Simulation summary

Formula & Space group & Case & Theory & Theoretical band gap [eV] \\
\hline
Ga2ScYN4 & P4mm & lattice fixed to that of YScIn2N4 & PBEsol & 0.27 \\
PdRb2H6 & Fm-3m & +1.6% strain applied along the [110] axis & M05-2X & 6.66 \\
K2Na2HgAs2 & R-3m & - & evGW@r²SCAN & 2.00 \\
WV4Zr & F-43m & lattice fixed to that of TiV4W & r2SCAN & 0.00 \\
Hf4Si3Ge & Pmm2 & - & HSE06 & 0.00 \\
NaMgBN2 & I-4m2 & -1.5% uniaxial strain along [001] & PBEsol & 1.78 \\
Cd5SSe3Te & R3m & -1.2% uniaxial strain along [11-20] & PBEsol & 0.00 \\
Na2KPO4 & I-42m & lattice fixed to that of KNa2AsO4 & DD-RSH-CAM & 8.68 \\
Sr4Sb2O & I4mm & +2% strain applied along the [001] axis & r2SCAN & 1.39 \\
AgGeP & R3m & - & HSE06 & 1.35 \\
Al2CuAuSe4 & I-4 & - & CAM-B3LYP & 4.44 \\
Nb2ZrC2 & R-3m & - & HSE03 & 0.00 \\